First-principles data

non-crystalline TiO2, reaction Ti-O + CH3OH → Ti-OCH3 + H-O of one molecule with one Ti-O bond, one site picked for a low TS, d(Ti–O) = 2.08 Å, CN(attacked Ti) = 5 O, CN(leaving O) = 2 Ti, θ(Ti–O–Ti) = 143°, pre-reactive complex | r2SCAN+rVV10 (remark: a learned potential made the glass) | Bader charge on the attacked Ti atom 2.33 e | Bader charge on the leaving O atom -1.06 e | q_Bader(O of the molecule) -1.21 e | q_Bader(transferred H) 0.65 e